DFT results

bare (100) face of TiN, reaction C2H6ClSi* → CH3* + CH3ClSi* at a full inhibitor layer of dichlorodimethylsilane (bound by SiMe2Cl2 → SiC2H6Cl* + Cl*; 1.7 per nm²), 1.78 nm² supercell / rev-vdW-DF2//r2SCAN+rVV10 (remark: r2SCAN+rVV10 missed its lab check on layers' densities and losses) / ΔE‡ 1.74 eV